Computed values

compound & space group & system & theory & remark & result \\
\hline
4H-SiC & - & boron-vacancy pair (B(Si)–V(C)), 4H polytype, charge -1, on the C site with 4 Si at 1.88 to 1.90 Å and the Si site with 4 C at 1.88 to 1.89 Å & DFT-r2SCAN & such values missed their lab check; the frozen core may make Si's shifts 10 to 20% too large & initial-state ΔBE(Si 2p) vs. defect-free crystal (single atom at r = 4.0 Å from defect center) -0.46 eV; initial-state ΔBE(Si 2p) vs. defect-free crystal (single atom at r = 5.5 Å from defect center) -0.47 eV \\
c-Si & - & interstitial hydrogen atom (Hᵢ), charge -1 & DFT-r2SCAN & such values missed their lab check; one k-point can split like atoms by about 0.3 eV; the frozen core may make Si's shifts 10 to 20% too large & initial-state ΔBE(Si 2p) vs. defect-free crystal (single atom at r = 1.7 Å from defect center) -0.45 eV; initial-state Si 2p core-level binding-energy shift relative to the perfect crystal, averaged over 3 atoms 2.5 Å from the defect center -0.34 eV; initial-state Si 2p core-level binding-energy shift relative to the perfect crystal, averaged over 3 atoms 2.6 Å from the defect center -0.48 eV; initial-state Si 2p core-level binding-energy shift relative to the perfect crystal, averaged over 3 atoms 2.9 Å from the defect center -0.27 eV; initial-state ΔBE(Si 2p) vs. defect-free crystal (single atom at r = 4.2 Å from defect center) -0.59 eV; initial-state Si 2p core-level binding-energy shift relative to the perfect crystal, averaged over 4 atoms 4.4 Å from the defect center -0.27 eV \\
beta-Si3N4 & P63/m & P on Si's site next to P on Si's site, charge -2 & DFT-r2SCAN & such values missed their lab check & initial-state ΔBE(Si 2p) vs. defect-free crystal (single atom at r = 3.0 Å from defect center) -1.01 eV; initial-state Si 2p core-level binding-energy shift relative to the perfect crystal, averaged over 2 atoms 3.1 Å from the defect center -1.85 eV; initial-state ΔBE(Si 2p) vs. defect-free crystal (single atom at r = 3.3 Å from defect center) -1.55 eV; initial-state ΔBE(Si 2p) vs. defect-free crystal (single atom at r = 3.5 Å from defect center) -1.30 eV; initial-state N 1s BE shift vs. pristine bulk (one atom at 3.5 Å from the defect center, lower-valued of 2 distinct environments there) -1.24 eV; initial-state ΔE_B(N 1s) w.r.t. perfect crystal (one atom at r = 3.5 Å from defect center, higher-valued of 2 site types at this r) -1.11 eV \\
alpha-quartz SiO2 & P3221 & Zr on Si's site next to interstitial O, charge 0 & DFT-r2SCAN & such values missed their lab check & initial-state ΔBE(Si 2p) vs. defect-free crystal (single atom at r = 2.9 Å from defect center) -0.33 eV; initial-state O 1s core-level binding energy shift relative to pristine bulk for an atom 3.0 Å from the defect center (3rd highest value among 3 inequivalent site types at that distance) -0.18 eV; initial-state ΔE_B(O 1s) w.r.t. perfect crystal (one atom at r = 3.0 Å from defect center, 2nd highest value of 3 site types at this r) -0.10 eV; O 1s binding energy shift from the defect-free crystal in the initial-state approximation, for one atom 3.0 Å from the defect centre (highest value of 3 site types at this distance) 0.40 eV; initial-state ΔBE(O 1s) vs. defect-free crystal (single atom at r = 3.5 Å from defect center) 0.19 eV; initial-state ΔBE(Si 2p) vs. defect-free crystal (single atom at r = 3.6 Å from defect center) 0.02 eV \\